ordered MgMnSn0.75Ge0.25 (space group I4mm, no. 107) by DFT-r2SCAN => volumetric mass density 5.062 g/cm3, mean NN distance 2.749 angstrom, a 5.994 angstrom, c-axis lattice parameter 13.62 angstrom, average nearest-neighbor distance around Sn (CN = 4) 2.785 angstrom
Lu4PAsBiSb (space group P2/m, no. 10) by DFT-r2SCAN => volumetric mass density 9.380 g/cm3, mean NN distance 2.871 angstrom, a 7.129 angstrom, b-axis lattice constant 4.117 angstrom, c-axis lattice parameter 7.255 angstrom, angle β between the conventional lattice vectors a and c 109.1 degrees
CS2 (space group Pa-3, no. 205) by HSE06+D3 => volumetric mass density 1.373 g/cm3, mean NN distance 1.542 angstrom, a 7.168 angstrom, average S-site bond length (first coordination sphere) 1.542 angstrom [lab value: CS2 (Cmce): density 1.554 g/cm³]
SbAlPAs (space group R3m) by DFT-r2SCAN => volumetric mass density 3.918 g/cm3, mean NN distance 2.495 angstrom, a 3.948 angstrom, c-axis lattice parameter 47.97 angstrom, ⟨d_NN⟩ (Sb site, 4-fold coordination) 2.831 angstrom